DFT results

Mn4Fe2Ga3 in C2/m / r²SCAN / mass density 7.60 g/cm³ / formation energy with respect to competing phases 50 meV/atom / crystal binding energy relative to isolated atoms 3.55 eV atom⁻¹ / DOS at EF 0.46 per eV per atom
Cd2Zn in Fm-3m / r²SCAN / mass density 7.50 g/cm³ / formation energy with respect to competing phases 64 meV/atom / crystal binding energy relative to isolated atoms 1.14 eV atom⁻¹ / DOS at EF 0.34 per eV per atom
BaLi2S4Si in I-42m, no. 121 / r²SCAN+rVV10 / mass density 2.94 g/cm³ / formation energy with respect to competing phases -13 meV/atom / crystal binding energy relative to isolated atoms 4.43 eV atom⁻¹
nickel selenide Ni2Se3 in P-31c, no. 163 / r²SCAN+rVV10 / mass density 6.84 g/cm³ / formation energy with respect to competing phases 30 meV/atom / crystal binding energy relative to isolated atoms 3.92 eV atom⁻¹ / DOS at EF 0.43 per eV per atom